1. monoclinic zirconium(IV) oxide (P21/c, No. 14), complex formed by a Cl-on-O substitution and a F-on-O substitution, charge +1, spin 1/2, on the O site with 3 Zr at a mean 2.09 Å and the O site with 3 Zr at a mean 2.09 Å, about C1 symmetry, nucleus: Zr with 7 O at 2.05 to 2.28 Å, 3.18 Å from the atom with the most spin: r2SCAN on HSE06 geometries (remark: hardly checked against measurements for such a metal; much of the isotropic part may be the PAW potential's error; the isotropic part is numerically unsure by about 3 MHz; the orbital term is left out, and may be large; the isotropic part lacks core polarization; in a test radical the isotropic part was over 25% off the all-electron value) isotropic ⁹¹Zr hyperfine coupling a 21.3 MHz
2. HfZrO4 (hafnium zirconate) (Pc, No. 7), complex formed by a La-on-Hf substitution and a vacancy on the O sublattice, polar orthorhombic phase, Hf and Zr in alternate (001) planes, charge -2, spin 1/2, on the O site with 2 Hf and 1 Zr at a mean 2.11 Å, about C1 symmetry, nucleus: Zr with 7 O at 2.00 to 2.29 Å, with the most spin: DD-PBE0 on HSE06 geometries (remark: hardly checked against measurements for such a metal; much of the isotropic part may be the PAW potential's error; the isotropic part is numerically unsure by about 3 MHz; the orbital term is left out, and may be large; the isotropic part lacks core polarization) isotropic ⁹¹Zr hyperfine coupling a 26.3 MHz
3. zircon-type ZrSiO4, complex formed by an Al-on-Si substitution and a F-on-O substitution, charge -1, spin 1/2, about Cs symmetry, nucleus: Zr with 7 O at 2.16 to 2.34 Å and 1 F at 2.25 Å, with the most spin: HSE06 (remark: hardly checked against measurements for such a metal; much of the isotropic part may be the PAW potential's error; the isotropic part is numerically unsure by about 3 MHz; the orbital term is left out, and may be large; the isotropic part lacks core polarization) isotropic ⁹¹Zr hyperfine coupling a 167 MHz